r2SCAN+rVV10 gives a loss peak (mostly the antisymmetric N-H stretch of hydrogen-bonded NH2 bonded to Si) in the infrared difference spectrum (after less before, reacting groups only, field normal to the surface, 20 cm-1 line width) of the step N-MoCl4* + NH3 → N-MoCl3(NH2)* + HCl (earlier: MoCl5 binds at N-H and loses Cl as HCl; one surface proton had also moved) on β-Si3N4(0001) functionalized with NH2 at 6.0/nm² and NH at 6.0/nm² (lateral cell size 1.5 nm²) (remark: not checked against measurements; the product may have lower forms) an IR int. loss (normalized per cell, height-matched single line) of 12 km/mol.